Within r2SCAN, ZnAlSn (P4/nmm) is found to have a bulk modulus B_0 of 66 GPa.

Within r2SCAN+U, BaZnMn₂F₈ (P2/m) is found to have an E_f of -3.09 eV atom⁻¹.

YAlO₂S (P4mm) was studied in r2SCAN, where its shear modulus G equals 73.0 GPa, its elastic modulus equals 184 GPa, its Poisson ratio equals 0.26, its theoretical density equals 4.10 g/cm³, its bulk modulus equals 126 GPa and its universal anisotropy index A^U equals 0.72.

Within r2SCAN, Li₂YbTa₂O₇ (I4/mmm) is found to have a distance between the nearest tantalum and oxygen atoms of 1.89 angstrom, a distance between the nearest lithium and oxygen atoms of 2.06 angstrom and a distance between the nearest ytterbium and oxygen atoms of 2.67 angstrom.

The 121Sb Mössbauer spectrum of Au2Sb3 (R-3m) was studied in r2SCAN+rVV10, where its average isomer shift relative to InSb equals -2.12 mm/s.

Within r2SCAN+U, K₂UCl₅ (Pnma) is found to have a density-of-states mass of conduction electrons of 9.4 m_0, an effective conduction band density of states (300 K) of 7.2e+20 per cm³, an energy separation to the next conduction band of the same spin of 0.00 eV, an absolute energy difference between the majority- and minority-spin conduction band edges of 0.67 eV, a m*_DOS,h of 21 m_0 and an effective density of states at the valence band edge at 300 K of 2.4e+21 per cm³.

LaGaBr₄ (C2/m) was studied in HSE06, where its calculated bandgap energy equals 3.19 eV.

Nb₃Ir₂Pd (P4/mmm) was studied in r2SCAN, where its maximum ρλ over the transport axes equals 12.2 ×10⁻¹⁶ Ω m².

Within r2SCAN, Mn₃FeP₄ (Pm) is found to have an orbital-resolved DOS at E_F for Mn 3d (eV⁻¹ per Mn atom) of 0.60, an orbital-resolved DOS at E_F for Fe 3d (eV⁻¹ per Fe atom) of 0.53 and an orbital-resolved DOS at E_F for P 3p (eV⁻¹ per P atom) of 0.089.

Sr4RhBr5 (C2/m) was studied in r2SCAN+rVV10, where its distance between the nearest strontium and rhodium atoms equals 2.94 angstrom and its distance between the nearest strontium and bromine atoms equals 3.02 angstrom.

Within r2SCAN shifted to the HSE06 gap+SOC, BiBrCl₄ (C2/c) is found to have a direct absorption edge (α = 1 μm⁻¹) of 3.39 eV, a calculated onset energy in excess of the band gap E_g of 0.27 eV, a direct absorption edge (α = 10 μm⁻¹) of 3.79 eV, a direct-transition absorption coefficient α(589 nm) of 0.00 per μm and an ideal solar cell efficiency for a 0.5 μm thick absorber with direct absorption only of 2.0 %.

Within r2SCAN shifted to the HSE06 gap, AgGa₃As₂Se₂ (P4̄m2) is found to have a calculated onset energy in excess of the band gap E_g of 0.04 eV, a direct absorption edge (α = 10 μm⁻¹) of 2.68 eV, a direct-transition absorption coefficient α(589 nm) of 9.3 per μm and an ideal solar cell efficiency for a 0.5 μm thick absorber with direct absorption only of 28.2 %.

Within r2SCAN, Ba₂LuNbO₆ (Fm3̄m) is found to have an occupation n_5p per Ba atom of 5.9, a Ba 5p-band center vs. VBM (occupied states) of -10.73 eV, an occupation n_5d per Lu atom of 1.3, a Lu 5d-band center vs. VBM (occupied states) of -2.50 eV, an occupation n_4f per Lu atom of 14 and a Lu 4f-band center vs. VBM (occupied states) of -1.35 eV.

Within r2SCAN, HoMn₁₂ (I4̄m2) is found to have an occupation n_5d per Ho atom of 2.4, a centre of gravity of the occupied Ho 5d states with respect to the Fermi energy of -2.28 eV, an occupation n_3d per Mn atom of 5.6 and a centre of gravity of the occupied Mn 3d states with respect to the Fermi energy of -3.38 eV.

LaYAg2Bi4 (P4mm) was studied in r2SCAN+rVV10, where its average Bader volume of La equals 23.6 Å3, its average Bader volume of Y equals 17.5 Å3, its average Bader volume of Ag equals 21.6 Å3 and its average Bader volume of Bi equals 32.9 Å3.

Within r2SCAN, SmPd₂Ga (Pnma) is found to have a plasma energy of 3.29 eV, a Fermi velocity v_F (rms) of 4.04 ×10⁵ m/s, a product of resistivity and mean free path of 19.6 ×10⁻¹⁶ Ω m², a lowest Drude plasma frequency of 2.92 eV, a largest intraband plasma frequency of 3.87 eV and a resistivity–mean free path product along the best axis of 14.6 ×10⁻¹⁶ Ω m².